Ta4W intermetallic [R-3m] / LDA / electronic density of states near the Fermi level (within about 0.2 eV) 1.005 states/eV per atom